r²SCAN run on indium arsenate (No. 62) finished: modulus of elasticity in shear = 44.4 GPa, Young's modulus = 114 GPa, Poisson's ratio ν = 0.28, density ρ = 5.25 g/cm3, bulk modulus = 80.9 GPa, universal anisotropy factor A_U = 0.47